Computed values

[PBEsol] ZnAlBO4 (space group Pnma): formation energy from the elements = -2.43 eV/atom
[Meep, on r2SCAN with the gap of HSE06] Ag₂InAlTe₄ (space group #82), gap: HSE06, wavelength: 248, period: 100, width: 30, height: 150: 248 nm extinction ratio as a wire-grid polarizer = 40.6 dB, optical transmission through the wire-grid polarizer (WGP) at 248 nm = 41 %